First-principles data

DD-RSH-CAM predicts that the barium gallium niobium oxide Ba2GaNbO6 (P4/mmm) (under uniaxial strain of -0.8% in the [100] direction) has a computed smallest direct gap of 3.488 eV. HSE06 gives the barium hafnium sulfide BaHfS4 (C2/c) a computed smallest direct gap of 2.946 eV and a hole eff. mass (directional harmonic avg.) of 1.138 m0. PBEsol+U predicts that the barium strontium titanium oxide BaSr2Ti3O9 (P-3m1) (under uniaxial strain of +2.4% in the [11-20] direction, other dimensions fixed) has a computed smallest direct gap of 2.272 eV. SG4 predicts that C10H4Br2N4S4 (P2_1/c) (at 3 GPa) has a computed smallest direct gap of 1.234 eV. LDA gives the sodium calcium gallium oxide NaCa2GaO4 (I-42m) a computed smallest direct gap of 3.249 eV. HSE06 gives ordered RaSrSi0.5Ge0.5 (P-4m2) a computed smallest direct gap of 0.376 eV. SCC-DFTB+LJ (tight binding) predicts that C18H12N4 (P-1) (at 2 GPa) has a computed smallest direct gap of 1.917 eV. HSE06 predicts that BaCaAsH (P6_3mc) (with the lattice vectors of BaCaPH) has a computed smallest direct gap of 2.432 eV.